compound  space group  system  method  remark  substitution energy E_sub [eV]
monoclinic barium disulfide  C2/c  Te_S, 1/16 substitution  PET-MAD-S 1.6 (machine-learned potential)  -  0.8
cubic H6IrNaPb  F-43m  Ni_Ir, 1/4 substitution  AM05  -  2.4
tetragonal CaLa4Te5  I4/m  I_Te (next to 1 Ca and 5 La), 1/15 substitution  LDA  doubtful: it includes the strain energy of another functional's geometry  0.6
rutile vanadium dioxide  -  La_V, 1/8 substitution  GGA-PBEsol  -  -0.6